First-principles data

Q: What does harmonic transition-state theory on RPBE//rev-vdW-DF2 give for the reaction Al(CH$_3$O)(CH$_3$)* → Al(CH$_3$)* + CH$_3$O* on Al-terminated D0₂₃-ZrAl$_3$(110)?
A: The decadic logarithm of the forward rate coefficient in s⁻¹ at 200 °C is 5.2, the decadic logarithm of the forward rate coefficient in s⁻¹ at 300 °C is 6.4, the decadic logarithm of the forward rate coefficient in s⁻¹ at 400 °C is 7.3 and the log₁₀(k_−1/s⁻¹), reverse step, per site with θ = 1 for each reacting adsorbate, T = 300 °C is 7.2.

Task: estimate the harmonic transition-state theory on rev-vdW-DF2 result for the reaction Al(Me-amd)I2* → AlI2* + Me-amd* on Al/Cu-terminated η2-CuAl(001) (axes b < c < a) (Me-amd: N,N'-dimethylacetamidinate) (remark: this method missed its lab check on barriers).
Answer: decadic logarithm of the forward rate coefficient in s⁻¹ at 200 °C 7.2, decadic logarithm of the forward rate coefficient in s⁻¹ at 300 °C 8.4, decadic logarithm of the forward rate coefficient in s⁻¹ at 400 °C 9.2, log₁₀(k_−1/s⁻¹), reverse step, per site with θ = 1 for each reacting adsorbate, T = 300 °C 9.1 and log10 of the probability of reaction per surface impingement from the gas at 300 °C 0.0

Task: estimate the harmonic transition-state theory on r²SCAN+rVV10//rev-vdW-DF2 result for the reaction Ir(CH2CHCHCH2)(Cp)* + O* → Ir(CH2CHCHCH)(Cp)* + OH* on Ir(100) (remark: the same calculation in rev-vdW-DF2 missed its lab check on barriers; the path may rise further; a lower path, on which other bonds change too, may exist; only an estimate, as no saddle converged).
Answer: log10(k$_f$/s⁻¹) at 200 °C, per site at unit coverages 5.7, log10(k$_f$/s⁻¹) at 300 °C, per site at unit coverages 6.8, log10(k$_f$/s⁻¹) at 400 °C, per site at unit coverages 7.6 and log₁₀(k_−1/s⁻¹), reverse step, per site with θ = 1 for each reacting adsorbate, T = 300 °C -28.1

Q: What does harmonic transition-state theory on r²SCAN+rVV10//rev-vdW-DF2 give for O transfer from adsorbed cyclo[CH(O)CHCH$_2$CH$_2$CHCH] to the Rh(100) surface to form adsorbed chd (chd: 1,3-cyclohexadiene) (remark: the same calculation in rev-vdW-DF2 missed its lab check on barriers)?
A: The decadic logarithm of the forward rate coefficient in s⁻¹ at 200 °C is 3.7, the decadic logarithm of the forward rate coefficient in s⁻¹ at 300 °C is 5.4, the decadic logarithm of the forward rate coefficient in s⁻¹ at 400 °C is 6.6 and the log₁₀(k_−1/s⁻¹), reverse step, per site with θ = 1 for each reacting adsorbate, T = 300 °C is -2.4.

Q: What does harmonic transition-state theory on RPBE//rev-vdW-DF2 give for (CH3)2NNH2* dissociation into N(CH3)2* and NH2* on F-precovered Ru(0001) (11.8 F/nm²) (cell cross-section 1.02 nm^2) (remark: the barrier may be too high, as the path starts above the reactants' lowest state; may be too fast, as any rise to the separated fragments isn't counted)?
A: The decadic logarithm of the forward rate coefficient in s⁻¹ at 200 °C is -14.8, the decadic logarithm of the forward rate coefficient in s⁻¹ at 300 °C is -10.1 and the decadic logarithm of the forward rate coefficient in s⁻¹ at 400 °C is -6.8.

Task: estimate the harmonic transition-state theory on RPBE//rev-vdW-DF2 result for Cl loss from SiCl$_4$* to give SiCl$_3$* and Cl* on the Si-terminated (111) facet of CoSi$_2$ already carrying 5.4 Co adatoms per nm² (1.12 nm² cell) (remark: the program warned about an electronic state; the saddle is mainly another motion than the bond's breaking; may be too fast, as any rise to the separated fragments isn't counted; the reactant is unbound in this method, so this means little).
Answer: decadic logarithm of the forward rate coefficient in s⁻¹ at 200 °C 9.7, decadic logarithm of the forward rate coefficient in s⁻¹ at 300 °C 10.2 and decadic logarithm of the forward rate coefficient in s⁻¹ at 400 °C 10.5

Task: estimate the harmonic transition-state theory on RPBE//rev-vdW-DF2 result for the reaction Mo(acac)3* + O* → Mo(acac)2* + CH3C(O)2CHC(CH3)O* on Mo(110) precovered with 6.8 O per nm² (1.75 nm² cell, acac: acetylacetonate) (remark: a lower path, on which other bonds change too, may exist; may be too fast, as any rise to the separated fragments isn't counted).
Answer: log10(k$_f$/s⁻¹) at 200 °C, per site at unit coverages -2.9, log10(k$_f$/s⁻¹) at 300 °C, per site at unit coverages -0.1 and log10(k$_f$/s⁻¹) at 400 °C, per site at unit coverages 1.9

Task: estimate the harmonic transition-state theory on rev-vdW-DF2 result for the reaction iPr-amd* → CH3CH(CH2)NC(CH3)NCH(CH3)CH3* + H* on Ni/Si-terminated NiSi(010) (axes b < a < c) (iPr-amd: N,N'-diisopropylacetamidinate) (remark: this method missed its lab check on barriers).
Answer: decadic logarithm of the forward rate coefficient in s⁻¹ at 200 °C 3.1, decadic logarithm of the forward rate coefficient in s⁻¹ at 300 °C 4.7, decadic logarithm of the forward rate coefficient in s⁻¹ at 400 °C 5.9 and log₁₀(k_−1/s⁻¹), reverse step, per site with θ = 1 for each reacting adsorbate, T = 300 °C 0.2

Task: estimate the harmonic transition-state theory on RPBE//rev-vdW-DF2 result for the reaction SiF2CH3* → SiFCH3* + F* on Mo/Si-terminated tetragonal MoSi2(110).
Answer: decadic logarithm of the forward rate coefficient in s⁻¹ at 200 °C 5.3, decadic logarithm of the forward rate coefficient in s⁻¹ at 300 °C 6.6, decadic logarithm of the forward rate coefficient in s⁻¹ at 400 °C 7.6 and log₁₀(k_−1/s⁻¹), reverse step, per site with θ = 1 for each reacting adsorbate, T = 300 °C 11.2

Q: What does harmonic transition-state theory on optB88-vdW//rev-vdW-DF2 give for the reaction MoO2Br2* → MoO2Br* + Br* on Si-terminated Mo3Si(110) precovered with 7.4 Cl per nm² (1.35 nm² cell) (remark: the same calculation in rev-vdW-DF2 missed its lab check on clean surfaces' barriers; the layer rearranges into a higher form than its reference, and a lower one may exist; the barrier may be far too high, as the top wasn't joined to the reactant; no saddle, as the path falls straight to the products; may be too fast, as any rise to the separated fragments isn't counted)?
A: The decadic logarithm of the forward rate coefficient in s⁻¹ at 200 °C is 1.7, the decadic logarithm of the forward rate coefficient in s⁻¹ at 300 °C is 3.4, the decadic logarithm of the forward rate coefficient in s⁻¹ at 400 °C is 4.6 and the log10 of the reactive uptake coefficient at 300 °C, excluding site blocking by the layer is -2.2.

Task: estimate the harmonic transition-state theory on optB88-vdW//rev-vdW-DF2 result for Si$_2$H$_6$(a) → 2 SiH$_3$(a) over the Si/Ti-terminated Ti$_5$Si$_3$(0001) facet (remark: the same calculation in rev-vdW-DF2 missed its lab check on barriers; the program warned about an electronic state; it probably has a faster way to split; no saddle, as the path falls straight to the products).
Answer: decadic logarithm of the forward rate coefficient in s⁻¹ at 200 °C 10.9, decadic logarithm of the forward rate coefficient in s⁻¹ at 300 °C 10.9, decadic logarithm of the forward rate coefficient in s⁻¹ at 400 °C 11.0, log₁₀(k_−1/s⁻¹), reverse step, per site with θ = 1 for each reacting adsorbate, T = 300 °C -2.4 and log10 of the probability of reaction per surface impingement from the gas at 300 °C 0.0

Task: estimate the harmonic transition-state theory on r²SCAN+rVV10//rev-vdW-DF2 result for F atom transfer from adsorbed AlF$_2$I to the Al-terminated Ni$_2$Al$_3$(10$\bar{1}$1) surface, leaving AlFI* (remark: the same calculation in rev-vdW-DF2 missed its lab check on barriers).
Answer: decadic logarithm of the forward rate coefficient in s⁻¹ at 200 °C 5.2, decadic logarithm of the forward rate coefficient in s⁻¹ at 300 °C 6.6, decadic logarithm of the forward rate coefficient in s⁻¹ at 400 °C 7.6, log₁₀(k_−1/s⁻¹), reverse step, per site with θ = 1 for each reacting adsorbate, T = 300 °C 10.1 and log10 of the probability of reaction per surface impingement from the gas at 300 °C 0.0

Q: What does harmonic transition-state theory on rev-vdW-DF2 give for the reaction Cu(cod)* → Cu(cyclo[CH2CH2CHCHCH2CHCHCH])* + H* on Al/Cu-terminated θ-CuAl2(101) (cod: 1,5-cyclooctadiene) (remark: this method missed its lab check on barriers)?
A: The decadic logarithm of the forward rate coefficient in s⁻¹ at 200 °C is 4.1, the decadic logarithm of the forward rate coefficient in s⁻¹ at 300 °C is 5.5, the decadic logarithm of the forward rate coefficient in s⁻¹ at 400 °C is 6.5 and the log₁₀(k_−1/s⁻¹), reverse step, per site with θ = 1 for each reacting adsorbate, T = 300 °C is 5.3.

Task: estimate the harmonic transition-state theory on r²SCAN+rVV10//rev-vdW-DF2 result for the reaction SiH2Br2* → SiHBr2* + H* on Sc/Si-terminated ScSi(010) (axes c < a < b) (remark: the same calculation in rev-vdW-DF2 missed its lab check on barriers; an adsorbate has partly split; it probably has a faster way to split; further bonds break past the saddle).
Answer: decadic logarithm of the forward rate coefficient in s⁻¹ at 200 °C 6.3, decadic logarithm of the forward rate coefficient in s⁻¹ at 300 °C 7.5, decadic logarithm of the forward rate coefficient in s⁻¹ at 400 °C 8.4 and log₁₀(k_−1/s⁻¹), reverse step, per site with θ = 1 for each reacting adsorbate, T = 300 °C 13.1

Q: What does harmonic transition-state theory on rev-vdW-DF2 give for the reaction Ni(Me-amd)2* → Ni(CH3NC(CH3)NCH2)(Me-amd)* + H* on Al/Ni-terminated NiAl(110) precovered with 5.5 C2H5 per nm² (1.64 nm² cell, Me-amd: N,N'-dimethylacetamidinate) (remark: this method missed its lab check on clean surfaces' barriers; the layer rearranges into a lower form than its reference; the barrier may be far too high, as the path may not begin at the reactant's lowest pose; counts from the reactant's rearranged layer; the top may be too high, as its layer is in a higher form than the reactant's; the search may have missed a lower arrangement of the layer; getting through the layer probably has a higher barrier; may be too fast, as any rise to the separated fragments isn't counted)?
A: The decadic logarithm of the forward rate coefficient in s⁻¹ at 200 °C is -9.2, the decadic logarithm of the forward rate coefficient in s⁻¹ at 300 °C is -6.2 and the decadic logarithm of the forward rate coefficient in s⁻¹ at 400 °C is -4.0.

Task: estimate the harmonic transition-state theory on rev-vdW-DF2 result for SiCl$_4$* ⟶ SiCl$_3$* + Cl* on a 8.7 nm⁻² Cl-precovered, Si-terminated NiSi$_2$(111) surface (1.15 nm² cell) (remark: this method missed its lab check on clean surfaces' barriers; the surface itself rearranges; the barrier may be too high, as the path starts above the reactants' lowest state; the layer rearranges into a higher form than its reference, and a lower one may exist; the barrier may be too low, as DFT didn't follow the whole path; may be too fast, as any rise to the separated fragments isn't counted).
Answer: decadic logarithm of the forward rate coefficient in s⁻¹ at 200 °C -18.5, decadic logarithm of the forward rate coefficient in s⁻¹ at 300 °C -13.1 and decadic logarithm of the forward rate coefficient in s⁻¹ at 400 °C -9.2

Task: estimate the harmonic transition-state theory on RPBE//rev-vdW-DF2 result for the reaction CH3CHOH* → CH3CHO* + H* on Ni(111).
Answer: decadic logarithm of the forward rate coefficient in s⁻¹ at 200 °C 7.2, decadic logarithm of the forward rate coefficient in s⁻¹ at 300 °C 8.2, decadic logarithm of the forward rate coefficient in s⁻¹ at 400 °C 9.0 and log₁₀(k_−1/s⁻¹), reverse step, per site with θ = 1 for each reacting adsorbate, T = 300 °C 4.7

Task: estimate the harmonic transition-state theory on RPBE//rev-vdW-DF2 result for the reaction AlH(CH3)2* → Al(CH3)2* + H* on Al-terminated RuAl(100) precovered with 2.5 Me-amd per nm² (1.61 nm² cell, Me-amd: N,N'-dimethylacetamidinate).
Answer: decadic logarithm of the forward rate coefficient in s⁻¹ at 200 °C 3.7, decadic logarithm of the forward rate coefficient in s⁻¹ at 300 °C 5.5, decadic logarithm of the forward rate coefficient in s⁻¹ at 400 °C 6.7, log₁₀(k_−1/s⁻¹), reverse step, per site with θ = 1 for each reacting adsorbate, T = 300 °C 11.3 and log10 of the reactive uptake coefficient at 300 °C, excluding site blocking by the layer -12.9

Q: What does harmonic transition-state theory on r²SCAN+rVV10//rev-vdW-DF2 give for the reaction Ti(N(CH3)2)2Cl2* → Ti(CH3NCH2)(N(CH3)2)Cl2* + H* on Si-terminated C54-TiSi2(111) precovered with 13.9 H per nm² (1.36 nm² cell) (remark: the same calculation in rev-vdW-DF2 missed its lab check on clean surfaces' barriers; the surface itself rearranges; may include a further rebuilding of the surface; may be too fast, as any rise to the separated fragments isn't counted)?
A: The decadic logarithm of the forward rate coefficient in s⁻¹ at 200 °C is -1.5, the decadic logarithm of the forward rate coefficient in s⁻¹ at 300 °C is 1.0, the decadic logarithm of the forward rate coefficient in s⁻¹ at 400 °C is 2.7 and the log10 of the reactive uptake coefficient at 300 °C, excluding site blocking by the layer is -11.4.

Task: estimate the harmonic transition-state theory on r²SCAN+rVV10//rev-vdW-DF2 result for the surface step Si$_3$H$_8$* → SiH$_3$SiH$_2$SiH$_2$* + H* on the Ni termination of δ-Ni$_2$Si(100) (cell axes b < a < c) covered beforehand with 2.9 PF$_3$ per nm² (1.05 nm² cell) (remark: the same calculation in rev-vdW-DF2 missed its lab check on clean surfaces' barriers; the layer rearranges into a higher form than its reference, and a lower one may exist; an adsorbate has partly split; it may split as it lands).
Answer: decadic logarithm of the forward rate coefficient in s⁻¹ at 200 °C 12.8, decadic logarithm of the forward rate coefficient in s⁻¹ at 300 °C 12.9 and decadic logarithm of the forward rate coefficient in s⁻¹ at 400 °C 12.9

Q: What does harmonic transition-state theory on optB88-vdW//rev-vdW-DF2 give for H loss from Si$_3$H$_8$* to give SiH$_3$SiHSiH$_3$* and H* on the Si-terminated (10$\bar{1}$2) facet of NbSi$_2$ already carrying 6.5 Br adatoms per nm² (1.53 nm² cell) (remark: the same calculation in rev-vdW-DF2 missed its lab check on clean surfaces' barriers; the surface itself rearranges; an adsorbed state may be short-lived; the layer rearranges into a higher form than its reference, and a lower one may exist; the barrier may be far too high, as the top wasn't joined to the reactant; getting through the layer probably has a higher barrier; no saddle, as the path falls straight to the products)?
A: The decadic logarithm of the forward rate coefficient in s⁻¹ at 200 °C is -2.4, the decadic logarithm of the forward rate coefficient in s⁻¹ at 300 °C is -0.2 and the decadic logarithm of the forward rate coefficient in s⁻¹ at 400 °C is 1.4.

Q: What does harmonic transition-state theory on RPBE//rev-vdW-DF2 give for the reaction Sc(acac)3* → Sc(CH3C(O)CHC(CH2)O)(acac)2* + H* on Al/Sc-terminated Al3Sc(111) precovered with 2.5 CH3CH(CH2)CH3 per nm² (2.03 nm² cell, acac: acetylacetonate) (remark: may be too fast, as any rise to the separated fragments isn't counted; the reactant is unbound in this method, so this means little)?
A: The decadic logarithm of the forward rate coefficient in s⁻¹ at 200 °C is 3.1, the decadic logarithm of the forward rate coefficient in s⁻¹ at 300 °C is 4.8 and the decadic logarithm of the forward rate coefficient in s⁻¹ at 400 °C is 6.1.

Task: estimate the harmonic transition-state theory on r²SCAN+rVV10//rev-vdW-DF2 result for the reaction HfCp(NH)Cl* → HfCp(NH)* + Cl* on Hf/N-terminated HfN(100) (remark: the same calculation in rev-vdW-DF2 missed its lab check on barriers).
Answer: decadic logarithm of the forward rate coefficient in s⁻¹ at 200 °C 5.8, decadic logarithm of the forward rate coefficient in s⁻¹ at 300 °C 7.1, decadic logarithm of the forward rate coefficient in s⁻¹ at 400 °C 7.9 and log₁₀(k_−1/s⁻¹), reverse step, per site with θ = 1 for each reacting adsorbate, T = 300 °C 7.6

Task: estimate the harmonic transition-state theory on RPBE//rev-vdW-DF2 result for the reaction Ti(CH3)(NH3)Cp2* → Ti(NH3)Cp2* + CH3* on N/Ti-terminated TiN(100) (remark: only an estimate, as no saddle converged).
Answer: decadic logarithm of the forward rate coefficient in s⁻¹ at 200 °C 3.5, decadic logarithm of the forward rate coefficient in s⁻¹ at 300 °C 5.3, decadic logarithm of the forward rate coefficient in s⁻¹ at 400 °C 6.6 and log₁₀(k_−1/s⁻¹), reverse step, per site with θ = 1 for each reacting adsorbate, T = 300 °C 13.1

Q: What does harmonic transition-state theory on optB88-vdW//rev-vdW-DF2 give for the reaction Ta((CH3)3CN)(N(CH3)2)2(NH2)* + H* → Ta((CH3)3CN)(N(CH3)2)(NH2)* + HN(CH3)2* on N-terminated ε-TaN(10-11) (remark: the same calculation in rev-vdW-DF2 missed its lab check on barriers)?
A: The log10(k$_f$/s⁻¹) at 200 °C, per site at unit coverages is -7.3, the log10(k$_f$/s⁻¹) at 300 °C, per site at unit coverages is -3.5 and the log10(k$_f$/s⁻¹) at 400 °C, per site at unit coverages is -0.9.

Q: What does harmonic transition-state theory on r²SCAN+rVV10//rev-vdW-DF2 give for the reaction CCHCH2CHCCHCO* → CHCCHCH2CHC* + CO* on Pt(111) (remark: the same calculation in rev-vdW-DF2 missed its lab check on barriers)?
A: The decadic logarithm of the forward rate coefficient in s⁻¹ at 200 °C is 2.4, the decadic logarithm of the forward rate coefficient in s⁻¹ at 300 °C is 4.4, the decadic logarithm of the forward rate coefficient in s⁻¹ at 400 °C is 5.9 and the log₁₀(k_−1/s⁻¹), reverse step, per site with θ = 1 for each reacting adsorbate, T = 300 °C is 0.2.

Task: estimate the harmonic transition-state theory on RPBE//rev-vdW-DF2 result for *Al(CH$_3$)$_3$ decomposition to *Al(CH$_3$)$_2$ + *CH$_3$ over the Al-terminated (110) facet of Al$_3$Ta already covered by 17.9 Ta adatoms per nm² (1.4 nm² cell) (remark: an adsorbed state may be short-lived; it may split as it lands; no saddle, as the path falls straight to the products).
Answer: decadic logarithm of the forward rate coefficient in s⁻¹ at 200 °C 10.0, decadic logarithm of the forward rate coefficient in s⁻¹ at 300 °C 10.5 and decadic logarithm of the forward rate coefficient in s⁻¹ at 400 °C 10.9